Fe4Pt4Ni (I4/mmm) by PBEsol+SOC => magnetization M 1.44 μ_B/atom
ThCrS3 (Pnma), (001) surface, 11.7 Å film by HISS (remark: not the ground state) => magnetization M 0.80 μ_B/atom
(100)-oriented Ni8Co4Fe surface (C2/m), film thickness 11.7 Å by r2SCAN => magnetization M 1.25 μ_B/atom
Ta2MnF12 (P-1), two-dimensional crystal, 1-layer-thick film by HSEsol => magnetization M 0.33 μ_B/atom
(001)-oriented Sn6Au2Mn surface (Immm), film thickness 7.1 Å by r2SCAN => magnetization M 0.32 μ_B/atom
HfTiVS4Te2 (Cm) by MS-PBEl => magnetization M 0.22 μ_B/atom
Cu2NiPd (R-3m) by WC => magnetization M 0.00 μ_B/atom
CrCl2I (Cmcm) by LDA (remark: not the ground state) => magnetization M 0.75 μ_B/atom
(11-20)-oriented Al4AgCo2 surface (R3m), film thickness 5.6 Å by PBEsol => magnetization M 0.28 μ_B/atom
(100)-oriented MnCaCsCl6 surface (C2), film thickness 10.4 Å by HSE12 => magnetization M 0.44 μ_B/atom
(001)-oriented NiRh4 surface (Immm), film thickness 6.6 Å by WC (remark: doubtful) => magnetization M 0.26 μ_B/atom
NpSe (Fm-3m), (110) surface, 8.0 Å film by LDA+SOC => magnetization M 1.80 μ_B/atom